Computed values

Within PET-OMAD-S+D3(BJ) (machine-learned potential), CuBiBr2I2 in P2/m (at 6 GPa) is found to have a volume of 25.2 Å³/atom.